Simulation summary

When Zn₂Np (P6/mmm, no. 191) is calculated with DFT (r2SCAN), the net spin moment is 0.00 Bohr magnetons per atom.

When GaCuCoHf (P3m1, no. 156) is calculated with DFT (r2SCAN), the maximum local moment m_max is 1.32 μB, the saturation magnetisation μ_0M_s is 0.22 T, the magnitude of the spin polarization at the Fermi level is 30 % and the min(E_non-FM) − EFM is 11 meV per magnetic atom.

When CsFeF4 (P4/mmm) (element: Fe) is calculated with r2SCAN+U+V, the average linear-response Hubbard U (r2SCAN) is 4.41 eV and the average intersite interaction V with the ligands from r2SCAN linear-response theory is 1.23 eV.

When CmAu (Pnma) is calculated with DFT (r2SCAN), the calculated band-gap energy is 0.00 eV.

We ran r2SCAN+rVV10 on TaTlCs₂S₄ (I4̄2m, no. 121) and found that its calculated band-gap energy is 3.00 eV.

We ran a study of an altermagnet's splitting in HSE06 (with r2SCAN+U's k-mesh correction) on neodymium orthoferrite (NdFeO₃) (remark: from a coarse k-mesh) and found that its average altermagnetic splitting ⟨ΔE⟩ from HSE06 is 0.011 eV.

When orthorhombic ammonia borane is calculated with DFT-PBE, the mass density is 0.70 g/cm3, the signed distance to the hull of all other phases (positive above) is 32 meV/atom and the cohesive energy per atom is 3.42 eV per atom. In the lab, it shows a density of 0.7799 g/cm³ (orthorhombic (low-temperature), 200 K, from measured cell).

We ran r2SCAN+D4 on XeO₃ (xenon trioxide) (Pnma, no. 62) and found that its volume per atom is 18.2 Å³ per atom.